Calculated properties

The (11-20) surface plane of ordered Hg0.5Zn0.5S in P3m1 (7.9 Å thick film) was studied in HSE06@PBE, where its VBM depth below vacuum equals 6.59 eV. Within DFT (PBEsol), a Ti-on-Nb substitution (Ti_Nb) in a sheet of NbSe2Br2 (1 of 6 replaced) is found to have a VBM depth below vacuum of 5.14 eV. Within DFT-LDA, the (110) surface plane of YAlSi in Cmcm (3.7 Å thick film) is found to have a density of states within about 0.2 eV of the Fermi energy of 0.837 states/eV per atom. Within SevenNet-l3i5 (machine-learned potential), the (001) surface plane of BaAg2SnS4 in I222 (4.2 Å thick film) is found to have a surface energy of 0.20 J/m^2.